Computed values

The v$_\text{As}^{0}$ defect (site 4 of 4) in Al$_3$As$_2$Sb in #6 (48-atom simulation cell, with respect to the elemental phases) was studied in PET-OMat-S (machine-learned potential), where its defect formation enthalpy ΔH$_f$ equals 3.73 eV.

The v$_\text{O}^{0}$ defect (site 5 of 5) in Ba$_2$OsHO$_6$ in #8 (30-atom simulation cell, with respect to the elemental phases) was studied in DFT-PBEsol (remark: not the ground state; doubtful: the cell isn't fully relaxed), where its defect formation enthalpy ΔH$_f$ equals 2.44 eV.

The v$_\text{Ag}^{0}$ defect in AgSb$_3$ in #166 (52-atom supercell, Sb-rich conditions) was studied in PET-OMat-S (machine-learned potential), where its defect formation enthalpy ΔH$_f$ equals 0.61 eV.

Within DFT-PBEsol, a neutral Ni-on-Mg antisite (site 2 of 3) in Mg6CrNiO8 in P4/mmm (32-atom cell, from the pure elements) is found to have a defect formation enthalpy ΔH$_f$ of 4.25 eV.

A neutral S vacancy (site 1 of 10) in Nb4MoS10 in R3m (45-atom cell, from the pure elements) was studied in rVV10, where its defect formation enthalpy ΔH$_f$ equals 2.42 eV.

A neutral Ga-on-Pt antisite (4-fold site) in Ca2Pt3CuGa4 in P-4m2 (30-atom cell, from the pure elements) was studied in PET-OMat-S (machine-learned potential), where its defect formation enthalpy ΔH$_f$ equals 1.16 eV.

Within DFT-r2SCAN, the v$_\text{Se}^{0}$ defect (3-fold site) in Ga$_2$Se$_3$ in #109 (40-atom supercell, Ga-rich conditions) is found to have a defect formation enthalpy ΔH$_f$ of 1.17 eV.

Within MS-PBEl, the Cu$_\text{i}^{0}$ defect in CuInTe$_2$ in #160 (28-atom simulation cell, with respect to the elemental phases) (remark: doubtful: it includes the strain energy of another functional's geometry) is found to have a defect formation enthalpy ΔH$_f$ of 0.80 eV.

A neutral P-on-Pt antisite in BaPt2P2 in I4/mmm (25-atom cell, from the pure elements) was studied in DFT-r2SCAN, where its defect formation enthalpy ΔH$_f$ equals 0.45 eV.

Within DFT (LDA), the Li$_\text{i}^{0}$ defect in Na$_2$HOBr in #11 (30-atom simulation cell, with respect to the elemental phases) (remark: doubtful: it includes the strain energy of another functional's geometry) is found to have a defect formation enthalpy ΔH$_f$ of 0.68 eV.

A neutral Si vacancy in Hf4SiN2 in Cmcm (42-atom cell, from the pure elements) was studied in DFT-r2SCAN, where its defect formation enthalpy ΔH$_f$ equals 2.12 eV.

Within mBEEF, a neutral Pd vacancy in BaPd2Ge in P63/mmc (32-atom cell, from the pure elements) (remark: doubtful: it includes the strain energy of another functional's geometry) is found to have a defect formation enthalpy ΔH$_f$ of 1.05 eV.

Within DFT-PBEsol, the v$_\text{Cd}^{0}$ defect (next to 4 Se) in MgCd$_5$S$_2$Se$_4$ in #146 (24-atom simulation cell, with respect to the elemental phases) is found to have a defect formation enthalpy ΔH$_f$ of 3.56 eV.

The H$_\text{i}^{0}$ defect in Sc$_4$Pt$_2$AuAg in #166 (32-atom simulation cell, with respect to the elemental phases) was studied in DFT-PBEsol, where its defect formation enthalpy ΔH$_f$ equals -0.13 eV.

Within DFT-r2SCAN, the v$_\text{As}^{0}$ defect (next to 3 Al and 1 In) in InAl$_2$As$_3$ in #36 (36-atom simulation cell, with respect to the elemental phases) is found to have a defect formation enthalpy ΔH$_f$ of 4.15 eV.

A neutral Ni vacancy (6-fold site) in Ni2AgAl3 in P3m1 (24-atom cell, from the pure elements) was studied in DFT-PBEsol, where its defect formation enthalpy ΔH$_f$ equals 1.62 eV.